P3221 SiO2(10-10) on I-42d CuBS2(101) by r²SCAN+rVV10 => work of separation 1.78 J/m², shortest distance across 1.41 Å, interface dipole 2.46 eV